Computed values

B at the Σ5 (210)[001] symmetric tilt grain boundary of Ir (fcc), interstitial, 6.05 solute atoms per nm² by PBEsol + Landauer transport (remark: the same calculation in r2SCAN missed its lab check on pure metals' clean boundaries; the solute changed the boundary's structure; may not be converged) => Δγ_GB (specific resistance change from the clean GB) 0.471 fΩ m², RA product 0.918 fΩ m², mean reflection coefficient for electrons 65.5 %, conductance per area from the Landauer formula 0.7129 ×10¹⁵ S/m²
Cu single atom on pristine 1H-phase MoSe2 monolayer, free-standing, where it lands by r2SCAN+rVV10 => Bader charge of Cu 0.31 e, m_Hirshfeld(Cu) 0.28 μB, total magnetisation 1 μB, shortest Cu–Se distance d_min 2.33 Å, shortest Cu–Mo distance d_min 2.87 Å
uncovered (0001) face of ruthenium, surface Ru atom (bonded to 9 Ru, and to N of the adsorbate; 0.1 Å above the adsorbate-free surface's top heavy atom) beside intact adsorbed NMe3, coverage 0.99 per nm² by r2SCAN ΔSCF on r2SCAN+rVV10 geometries (remark: its lab check passed, but had no case like this) => BE(Ru 3d5/2) relative to the Fermi edge with single-line experimental calibration 279.79 eV, binding energy offset of the ruthenium 3d5/2 photoemission peak from the substrate's own peak -0.20 eV, Ru 3d5/2 CLS in the initial-state approximation, relative to the substrate peak -0.17 eV, final-state contribution to the Ru 3d5/2 core-level shift relative to the substrate peak -0.03 eV
the gas-phase dissociative electron attachment e⁻ + SnFI2 → SnI2 + F⁻ by r2SCAN-D4//ωB97X-D3(BJ) (remark: not checked against measurements) => thermochemical threshold at 0 K 0.04 eV
one added water molecule (whole or as two hydroxyls) in amorphous Ga-Zn oxide (Ga:Zn = 5:1), at a site beside a void where it rests at charge 0 as two hydroxyls, with O bonded to Ga at 1.93 Å, Ga at 2.10 Å, and O bonded to Ga at 1.90 Å, Ga at 1.97 Å by DFT-HSE06 (remark: a learned potential made the glass; not checked against measurements, and a related check on crystals missed; one site in one model) => reaction energy for dissociation of the molecule into two hydroxyls -0.03 eV
C2H4 on the Al/Ni-terminated (110) surface of NiAl at an initial CN coverage of 4.3 nm⁻², 0.94 nm² cell by RPBE//rev-vdW-DF2 (remark: the same calculation in rev-vdW-DF2 missed its lab check on clean surfaces; the search may have missed a lower arrangement of the layer) => ΔE_ads (negative for stable adsorption) 0.10 eV, shift in adsorption energy vs. the clean surface (positive if weaker) -0.01 eV
bond scission of adsorbed BF2 that gives BF* and F* on rhodium (111) by optB88-vdW//rev-vdW-DF2 (remark: the same calculation in rev-vdW-DF2 missed its lab check) => barrier height from the adsorbed reactant to the transition state 0.95 eV
bond scission of adsorbed N2O that gives NO* and N* on molybdenum (110) by optB88-vdW//rev-vdW-DF2 (remark: the same calculation in rev-vdW-DF2 missed its lab check; it probably has a faster way to split; only an estimate, as no saddle converged; a reactant or product has no intact minimum) => transition-state level on the energy profile, with the gas-phase reactant as zero -2.45 eV
monoclinic B4C (Cm), F-for-C substitution, on the 2a site with 4 B neighbours at a mean 1.56 Å, with the pure elements as reservoirs by rev-vdW-DF2 with HSE06 band edges (remark: not checked against measurements) => midgap formation energy 1.04 eV, lowest-formation-energy charge state at midgap -1 e
splitting of chemisorbed CHOH into adsorbed COH and a hydrogen adatom on Al-terminated Al3Ti(110) by r2SCAN+rVV10//rev-vdW-DF2 (remark: the same calculation in rev-vdW-DF2 missed its lab check) => barrier height from the adsorbed reactant to the transition state 0.58 eV
reaction HF + Si(OH)(SiH3)3 → SiF(OH)(SiH3)2 + SiH4 in aqueous solution, undissociated molecules at 1 mol/L in pure water, no explicit solvent by r2SCAN-D4/SMD//B3LYP-D4 (remark: checked against only a few measurements; the continuum hydrates HF too weakly) => reaction free energy at 25 °C -126.1 kJ mol⁻¹
TaN (P-6m2), Co migration by the vacancy mechanism, on Ta's site, paired with a vacancy of Ta, rich limits set by the pure elements or spontaneous vacancies, ignoring other compounds by DFT-r2SCAN (remark: this method missed its lab check; diffusion in real samples may be far faster) => diffusion activation energy at the equilibrium vacancy concentration under Ta-rich conditions 5.98 eV, diffusion activation energy at the equilibrium vacancy concentration under N-rich conditions 3.33 eV
SiOCH, modeled as methylated amorphous SiO2 with 2.8 Si-CH3 and 1.4 OH per nm², reaction OH* + APTES → C9H22NO3Si* + H2O (APTES = (3-aminopropyl)triethoxysilane), 1.45 nm² cell, gas at 10 Pa by transition-state theory on ωB97M-V//r2SCAN+rVV10 (remark: r2SCAN+rVV10 missed its lab check on sticking probabilities; one patch of a glass that a learned potential made; the slab may have a lower form; with estimated vibrations) => log10 of the rate constant from the adsorbed state in s⁻¹ at 250 °C -5.1
one Mo atom on free-standing monolayer 1H-MoSe2 with one Mo vacancy, where it lands, in a periodic sheet of 80 atoms by r2SCAN+rVV10 => ε_HOMO relative to E_vac on the atom's side -5.00 eV, absolute LUMO level on the vacuum scale, atom side -4.44 eV
the reaction AlH(CH3)2* + TiI4* → AlH(CH3)2I* + TiI3* on Al-terminated γ-TiAl(110) by harmonic transition-state theory on RPBE//rev-vdW-DF2 (remark: an adsorbate has partly split; may include the slab's own magnetism; close to its periodic image, so may depend on the cell's size; only an estimate, as no saddle converged) => log10(k_rev/s⁻¹) at 300 °C, per site at unit coverages 6.7
SbOCl + Cl⁺ dissociation channel of the isolated, rearranged SbOCl2⁺ ion by ωB97M-V//ωB97X-D3(BJ) (remark: not checked against measurements; unsure, as CCSD(T) disagrees) => E_diss at 0 K 5.53 eV
gas-phase reaction MgCp(SiH3) → MgCp + SiH3 by a collision-limit estimate on r2SCAN-D4//PBE0-D3(BJ) (remark: not checked against measurements) => log₁₀ of the upper-bound high-pressure-limit rate coefficient in s⁻¹ at 200 °C -8.1, log₁₀ of the upper-bound high-pressure-limit rate coefficient in s⁻¹ at 300 °C -3.5, log₁₀ of the upper-bound high-pressure-limit rate coefficient in s⁻¹ at 400 °C -0.3
gas-phase reaction Zr(NMe2)4(OMe2) → Zr(NMe2)4 + Me2O by PBE0-D3(BJ) (remark: not checked against measurements) => bond dissociation enthalpy at 298 K 37.7 kJ mol⁻¹, ΔS(298 K, 1 bar) for the reaction 176 J/(mol K)
cubic LiMg2Ga (Fm-3m), r2SCAN structure by DFT-HSE06 => Fermi velocity averaged over the Fermi surface 7.17 ×10⁵ m/s
Si–O bond cleavage in the low-k organosilicate cluster model Si(CH3)3–OSiH3 by HF2⁻ with NH4⁺ in aqueous solution, 3 further explicit waters, etchant at 1 mol/L, its parts already together, direct path with no adduct by r2SCAN-D4/SMD//B3LYP-D4 (remark: this method missed its lab check) => G(reactant complex) − G(separated reactants) at 25 °C 33.8 kJ mol⁻¹, ΔG‡ relative to separated reactants (Si-F forming, Si-O breaking, H transfer, 25 °C) 77.1 kJ mol⁻¹, free energy of the product complex with respect to the isolated reactants at 25 °C 18.1 kJ mol⁻¹
amorphous In-Ga-Zn oxide (In:Ga:Zn = 4:1:1), O atom (neighbours Ga at 1.88 Å (which has 5 O), In at 2.03 Å (5 O), In at 2.15 Å (6 O); 2.77 Å from the defect) at interstitial H (charge -1; as H on metal; nearest metals Zn at 1.8 Å, In at 1.8 Å, In at 2.8 Å, Ga at 2.9 Å and In at 3.0 Å) by LAK ΔSCF on r2SCAN geometries (remark: not checked against measurements; a learned potential made the glass; usually not the lowest form at this charge; without the cell's charged background, about 0.2 eV higher per unit of positive charge) => oxygen 1s core-level binding energy minus its mean value in the film without defects -0.04 eV
SiO2/Si(001) stack (structure 3), Si dangling bond (backed by three Si) with added F (charge 0; 0.1 Å into the Si from the interface; nearest its centre are F at 0.8 Å, Si at 0.8 Å and Si at 2.7 Å) in a stack by PBEsol on HSE06 geometries (remark: atoms' shifts narrowly missed their lab check; one small model of the interface) => defect-induced initial-state Si 2p core-level shift for one atom 3.4 Å from the defect center -0.08 eV, defect-induced O 1s BE shift without final-state effects (one atom 3.6 Å from the defect center, lower signed value of the 2 site types there) -0.12 eV, change in O 1s binding energy on introducing the defect (initial-state model, single atom, higher in value of 2 kinds of site 3.6 Å from the defect centre) -0.06 eV, defect-induced initial-state O 1s binding-energy shift averaged over 2 atoms 3.9 Å from the defect center -0.03 eV, defect-induced initial-state Si 2p core-level shift for one atom 4.0 Å from the defect center -0.09 eV, defect-induced initial-state Si 2p core-level shift for one atom 4.1 Å from the defect center 0.03 eV
vacuum-separated ZrO2 (101) slab containing 8 cation planes and constructed from the non-centrosymmetric orthorhombic structure (space group Pca2_1), polar axis c, with 5 H2O taken up on each face per 37 Å² cell by r2SCAN on r2SCAN+rVV10 geometries (remark: the same calculation in r2SCAN+rVV10 missed its lab check; includes the effect of the field from its faces' net charge; it may have no barrier to the lower form; only metastable) => binding energy per adsorbed H2O relative to the pristine film (negative for favorable binding) -1.130 eV
polar Pca2₁ phase of Hf0.5Zr0.5O2 with 6.25 cat.% Y and compensating vacancies on 1.56% of O sites, (001) film at +3% biaxial strain, one quasi-random Hf15Zr15Y2O63 cell, uniform polarization reversal through the tetragonal structure by r2SCAN+rVV10 (remark: not checked against measurements; the tetragonal structure is no minimum here, so the path may pass by others) => ΔE between final and initial polarization states, E_final − E_initial, with dopants kept on their original sites 13.7 meV per formula unit, switched charge density along c divided by two (P_s) 37.0 μC cm⁻²
perovskite SrTiO3, (111) film at 0% biaxial strain, space group Cc, pseudocubic axes a ≤ b ≤ c, single domain at 0 K and fixed strain by DFT-PBEsol (remark: the same calculation in r2SCAN+rVV10 missed its lab check; functionals disagree over twofold along one direction; functionals disagree on whether it's polar; the cell is polar, so this may be a frozen ferroelectric's response; its symmetry isn't settled; omits the quantum motion that keeps real SrTiO3 non-polar) => avg. static dielectric constant κ 303, static k value in the film thickness direction 161, static relative permittivity along the a axis 282, b-axis static k value 307, static permittivity ε_c 319
Al2O3, oxygen recoil atom, corundum structure, bonded to 4 Al, 190-atom cell at 0 K, kicked along [-0.23 1 -0.77 0.51], 55° from pointing at a bonded neighbour, on a line that passes 0.7 Å from the O atom 2.6 Å ahead, one trajectory after a recoil of 39.1 eV by r2SCAN molecular dynamics => time of maximum E_pot 54.9 fs, PKA displacement at the potential energy maximum 4.95 Å, d_min(Al–Al) reached in the cell 2.36 Å, minimum Al–O pair separation r_min attained in the simulation box 1.48 Å, d_min(O–O) reached in the cell 1.15 Å
(001)-oriented SrRuO3/P4mm-PbTiO3/SrRuO3 heterostructure with SrO-terminated electrodes under short-circuit boundary conditions, 17 cation planes thick, ending in TiO2, at -2% biaxial strain, cubic perovskite SrRuO3 strained to fit the film, abrupt single-domain model by LDA on r2SCAN+rVV10 geometries (remark: the same calculation in r2SCAN+rVV10 missed its lab check; sensitive to spin; carriers spilled into the film in r2SCAN+rVV10, so barriers and fields reflect a pinned band edge, not the interface; includes any change in the interface's bonding) => electron barrier change ΔΦ_n upon polarization switching (away from the electrode minus toward it) 1.86 eV
gaseous Y(OH), name: hydroxoyttrium by binary-encounter-Bethe (BEB) theory on Hartree-Fock orbitals with an ωB97M-V threshold (remark: not checked against measurements; Hartree-Fock's electronic state may differ from DFT's) => total electron-impact ionization cross section at 50 eV 7.88 Å², total electron-impact ionization cross section at 70 eV 7.65 Å², total electron-impact ionization cross section at 100 eV 7.05 Å², total electron-impact ionization cross section at 200 eV 5.33 Å², total electron-impact ionization cross section at 500 eV 3.07 Å², total electron-impact ionization cross section at 1000 eV 1.85 Å²
low-density amorphous InGaZnO4 (5.24 g/cm³), O atom (bonded to 1 In, 1 Ga and 1 Zn; 3.35 Å from the defect) at an O vacancy holding one H (charge -1; as H on metal; the missing O was bonded to 2 In and 2 Zn; nearest metals In at 1.7 Å, Zn at 1.8 Å, In at 2.1 Å, Zn at 2.3 Å and Ga at 3.4 Å) by DFT-r2SCAN (remark: not checked against measurements; a learned potential made the glass; it may ionize in a larger cell; metals trap two of the electrons, and in HSE06 such forms are almost never as stable as charge +1; without the cell's charged background, about 0.2 eV higher per unit of positive charge; with the core hole its sign may differ) => initial-state oxygen 1s core-electron binding energy minus its mean value in the film without defects -0.48 eV, change in the atom's initial-state O 1s binding energy on introducing the defect -0.07 eV
atomic H adsorbed on fluorinated rutile TiO2(110), with 5.2 terminal F and 5.2 bridging F per nm², coverage 0.87 per nm² by HSE06-D3//r2SCAN+rVV10 (remark: not checked against measurements; a self-trapped state could be lower; the gap nearly closes, so it's sensitive to the cell and method; depends on the slab's thickness; the surface is metastable, as it has a lower form) => binding energy to the surface (negative if bound) -2.61 eV, adsorption energy E_ads, with ½ E(H2) as the adsorbate reference -0.35 eV
amorphous In-Ga-Zn oxide (In:Ga:Zn = 1:4:1), Ga atom (bonded to 4 O; to 5 O without the defect; 3.68 Å from the defect) at interstitial H (charge -1; as H on metal; nearest metals Ga at 1.6 Å, Ga at 2.9 Å, Ga at 3.1 Å, In at 3.2 Å and In at 3.2 Å) by HSE06 on r2SCAN geometries (remark: such values missed their lab check; a learned potential made the glass; usually not the lowest form at this charge; includes a lasting rearrangement of the glass; the sign means little, as η is near 1) => C_Q (e²qQ/h) of ⁷¹Ga -21.5 MHz
second transition state for cleavage of the Si-N bond in the silicon nitride cluster model SiF3-N(SiH3)2 by aqueous H2F3⁻, 3 further explicit waters, etchant at 1 mol/L, associative path; at this point: Si-F forms and H transfer by B3LYP-D4/C-PCM => Si–N(leaving group) distance 1.762 Å, imaginary frequency (absolute value) 117 cm^-1, internuclear distance of the nascent Si–F bond 2.325 Å, ∠(forming bond, bond to LG) 179 °